Calculated properties

compound	space group	system	method	remark	result
reaction N2H4* → 2 NH2* on Ru(10-15) precovered with 2.2 tmm per nm²	-	1.35 nm² cell, tmm: trimethylenemethane	RPBE//rev-vdW-DF2	the layer rearranges into a lower form than its reference; the layer has a lower arrangement that the search missed; counts from the reactant's rearranged layer; the search may have missed a lower arrangement of the layer	forward activation barrier from the adsorbed reactant 0.47 eV
IGZO (InGaZnO₄)	P2/m, No. 10	N_O–Va_Zn pair, with its cations ordered, on the O site with 2 Ga + 2 Zn neighbours at a mean 2.03 Å, net spin 0 μB at charge -1 and 1 μB at charge -2, in a metastable form at charge -1	DFT-r2SCAN	one charge is never the lowest (negative U); a lower electronic state was found; such values missed their lab check	luminescence band width at 0 K for capture of an electron by the defect with charge -1 0.39 eV
gaseous Cu(acac)(NH3)	-	name: (acetylacetonato)(ammine)copper	G0W0@ωB97X-D3(BJ)//ωB97X-D3(BJ)	not checked against measurements	E_B of occupied level 19 (numbered from the HOMO, degenerate levels grouped) 18.6 eV; E_B of occupied level 20 (numbered from the HOMO, degenerate levels grouped) 21.8 eV; E_B of occupied level 21 (numbered from the HOMO, degenerate levels grouped) 23.2 eV; E_B of occupied level 22 (numbered from the HOMO, degenerate levels grouped) 23.8 eV; E_B of occupied level 23 (numbered from the HOMO, degenerate levels grouped) 29.2 eV; E_B of occupied level 24 (numbered from the HOMO, degenerate levels grouped) 30.5 eV
dimolybdenum carbide (Mo₂C)	Pbcn, No. 60	chromium impurity atoms dissolved, rich limits set by the pure elements or spontaneous vacancies, ignoring other compounds	optB86b-vdW on r2SCAN geometries	not checked against measurements	equilibrium activation energy for diffusion by the interstitial mechanism, relative to its most stable site (Mo-rich limit) 4.62 eV; equilibrium activation energy for diffusion by the interstitial mechanism, relative to its most stable site (C-rich limit) 4.90 eV